First-principles data

Compound; Space group; Case; Functional; Remark; Result
Cu₃Ga; Pm-3m; -; HSE; -; theoretical E_g 0.0 eV
Ag3BiSe4; C2/m; -; rev-vdW-DF2; doubtful: it includes the strain energy of another functional's geometry; formation energy per atom -0.1 eV/atom
Cu₃PdPt₂; P4/mmm; -; r2SCAN+D3(BJ); -; average volume per atom 13 Å^3/atom
AlPt; Pm-3m; using the PtCu cell parameters; r2SCAN+SOC; -; DOS within ~0.2 eV of E_F 0.309 states/eV per atom
Li2BaCaAs2; P-3m1; -; GGA-PBEsol; -; electron effective mass m* 0.42 m_0
HgZn2S3; C2; -; PET-OMat-S (machine-learned potential); without LO-TO splitting; highest phonon wavenumber at q = 0 (without LO–TO splitting) 343 cm⁻¹
Cs2Ag2TiTe4; C222; -; GGA-PBEsol; doubtful; "one-third of the trace of the high-frequency dielectric tensor 6.904; mean long-wavelength refractive index 2.627"
Zn₂KBS₃Cl₂; R32; -; LDA; doubtful; hole conductivity effective mass (directional harmonic mean) 0.948 m_0
NiCoZrHf; Amm2; -; AM05; -; "DOS within ~0.2 eV of E_F 0.808 states/eV per atom; mean Fermi speed 2.963 10⁵ m/s"
MgCs₂H₄; I4/mmm; -; HSE; -; theoretical E_g 4.0 eV
Mg₂OS; Pmmn; -; SevenNet-0 (machine-learned potential); -; formation energy per atom -2.0 eV/atom
NiSrBa₂O₄; C2/c; -; PET-OMat-S (machine-learned potential); -; average volume per atom 18 Å^3/atom
Sr4PtAu; P4/mmm; -; r²SCAN; -; average volume per atom 35 Å^3/atom
Al₃InAsSb₃; Cm; -; HSE; -; theoretical E_g^dir 1.007 eV
ScBa₂O₃F; P4/nmm; -; SevenNet-l3i5 (machine-learned potential); -; "C44 32.59 GPa; Poisson's ratio ν_H in the Hill approximation 0.280; longitudinal sound speed in the polycrystalline material 4.971 km/s; S-wave velocity of the polycrystalline material 2.746 km/s; elastic-constant Debye temperature T_D 351.4 K"
SnZnCuAgTe₄; I-4; -; LDA; -; K_0 54 GPa